First-principles data

Within DD-r²SCAN, a complex of the Si self-interstitial and a substitutional Bi atom in Si (net spin 1 μB at charge +2 and 0 μB at charge +1, in a metastable form at charge +1) (remark: one charge is never the lowest (negative U); it has rearranged away from the named sites; the pair isn't bound at some charges; such values missed their lab check) is found to have an emission bandwidth at 0 K for electron capture by a center of charge +2 of 0.11 eV.
Within HSE06 hybrid DFT, N at the O position in cubic Sc₂O₃ (net spin 1 μB at charge +4 and 2 μB at charge +3, in a metastable form at charge +4) (remark: may be a broken-symmetry spin state; one charge is never the lowest (negative U); an unsure charge correction; one charge would lose its carrier to a band; such values missed their lab check) is found to have an emission bandwidth at 0 K for electron capture by a center of charge +4 of 0.67 eV.
Within HSE06 hybrid DFT, Si at the Y position in bixbyite Y₂O₃ (on the Y site with 6 O neighbours at a mean 2.28 Å, net spin 0 μB at charge +1 and 1 μB at charge 0) (remark: one charge is never the lowest (negative U); the host also self-traps holes; such values missed their lab check) is found to have a 0 K emission peak width (FWHM) for capture of a VBM hole by the 0 charge state of 0.53 eV.
Within DD-r²SCAN, Cd at the Ga position in β-Ga₂O₃ (on the Ga site with 6 O neighbours at a mean 2.00 Å, net spin 1 μB at charge 0 and 0 μB at charge -1) (remark: such values missed their lab check) is found to have an emission bandwidth at 0 K for electron capture by a center of charge 0 of 0.57 eV.
Within DD-r²SCAN, vanadium (V, which isn't a vacancy) on Si's site next to a vacancy of Si in 4H-SiC (space group P63mc) (on the hexagonal site of Si and the quasi-cubic site of Si, net spin 0 μB at charge +1 and 1 μB at charge 0, in a metastable form at charge +1) (remark: the same atoms are lower as another defect; the spin is unsure; may be a broken-symmetry spin state; such values missed their lab check) is found to have an emission bandwidth at 0 K for electron capture by a center of charge +1 of 0.39 eV.
Within DD-r²SCAN, interstitial H in BN (space group F-43m) (net spin 1 μB at charge 0 and 0 μB at charge -1, in a metastable form at charge -1) (remark: such values missed their lab check) is found to have a 0 K emission peak width (FWHM) for capture of a VBM hole by the -1 charge state of 0.83 eV.
W at the Al position in AlN (net spin 3 μB at charge 0 and 4 μB at charge -1) was studied in DD-r²SCAN (remark: the spin is unsure; such values missed their lab check), where its emission bandwidth at 0 K for electron capture by a center of charge 0 equals 0.41 eV and its 0 K emission peak width (FWHM) for capture of a VBM hole by the -1 charge state equals 0.49 eV.
A complex of a H interstitial and W at the Hf position in ordered Hf₀.₅Zr₀.₅O₂ (space group #7) (net spin 2 μB at charge -1 and 1 μB at charge -2, in a metastable form at charge -2) was studied in r2SCAN meta-GGA (remark: the host also self-traps holes; such values missed their lab check), where its 0 K emission peak width (FWHM) for capture of a VBM hole by the -2 charge state equals 0.46 eV.
Within r2SCAN meta-GGA, a complex of an As monovacancy and Se at the As position in GaAs (net spin 1 μB at charge -1 and 0 μB at charge -2, in a metastable form at charge -1) (remark: one charge is never the lowest (negative U); the same atoms are lower as another defect; it has rearranged away from the named sites; such values missed their lab check) is found to have an emission bandwidth at 0 K for electron capture by a center of charge -1 of 0.11 eV and a 0 K emission peak width (FWHM) for capture of a VBM hole by the -2 charge state of 0.08 eV.
Within HISS, a complex of an O monovacancy and an O monovacancy in monoclinic HfO₂ (space group #14) (on the O site with 3 Hf neighbours at a mean 2.08 Å and the O site with 3 Hf neighbours at a mean 2.08 Å, net spin 1 μB at charge +3 and 0 μB at charge +2) (remark: the pair isn't bound at some charges; the host also self-traps holes; such values missed their lab check) is found to have a 0 K emission peak width (FWHM) for capture of a VBM hole by the +2 charge state of 0.43 eV.
Within HISS, a complex of a N monovacancy and Ge at the Ga position in GaN (net spin 1 μB at charge +1 and 0 μB at charge 0) (remark: such values missed their lab check) is found to have a 0 K emission peak width (FWHM) for capture of a VBM hole by the 0 charge state of 0.40 eV.
Within DD-r²SCAN, a complex of a Ga monovacancy and Al at the Ga position in monoclinic InGaZnO₄ (space group #10) (with its cations ordered, net spin 1 μB at charge 0 and 0 μB at charge -1) (remark: one charge is never the lowest (negative U); such values missed their lab check) is found to have a 0 K emission peak width (FWHM) for capture of a VBM hole by the -1 charge state of 0.47 eV.
Within DD-r²SCAN, Pd at the Ti position in rutile (TiO₂) (net spin 1 μB at charge -1 and 2 μB at charge -2) (remark: depends on the cell's size; the host also self-traps holes; such values missed their lab check) is found to have a 0 K emission peak width (FWHM) for capture of a VBM hole by the -2 charge state of 0.57 eV.
Re at the Mo position in 2H-MoS₂ (space group #194) (net spin 0 μB at charge +1 and 1 μB at charge 0) was studied in HSE06 hybrid DFT (remark: such values missed their lab check), where its 0 K emission peak width (FWHM) for capture of a VBM hole by the 0 charge state equals 0.18 eV.
Hg at the In position in bixbyite In₂O₃ (on the In site with 6 O neighbours at a mean 2.19 Å, net spin 0 μB at charge +1 and 1 μB at charge 0) was studied in HSE06 hybrid DFT (remark: such values missed their lab check), where its emission bandwidth at 0 K for electron capture by a center of charge +1 equals 0.54 eV.
Within DD-r²SCAN, a vacancy of Ge next to interstitial O in diamond-cubic Ge (space group Fd-3m) (net spin 0 μB at charge 0 and 1 μB at charge -1) (remark: such values missed their lab check) is found to have an emission bandwidth at 0 K for electron capture by a center of charge 0 of 0.08 eV and a 0 K emission peak width (FWHM) for capture of a VBM hole by the -1 charge state of 0.07 eV.